DFT results

* bare Cu(111), surface Cu atom (bonded to 9 Cu, and to N of the adsorbate; 0.1 Å above the adsorbate-free surface's top heavy atom; one of 2 alike) beside the adsorbed product of the step NH2* → NH* + H* (earlier: NH2 is adsorbed alone), coverage 1.14 per nm²: r²SCAN on r²SCAN+rVV10 geometries (remark: the product may have lower forms) Bader charge of Cu (ground state) 0.21 e, Bader charge of Cu (with the core hole, counting its charge) 0.69 e
* m-HfO₂, Sr-Cu pair (Sr_Hf–Cuᵢ), charge -1, atom: Cu with 5 O at 1.95 to 2.53 Å and 3 Hf at 2.49 to 2.78 Å, part of the defect: r²SCAN Bader charge of Cu (ground state) 0.64 e